α-quartz GeO2 (P3221), (0001) surface, 7.6 Å thick film; PBE0@PBE; calculated lowest direct bandgap: 5.401 eV; vs observed: bulk GeO2 (hexagonal, quartz type, P3121): band gap 6.6 eV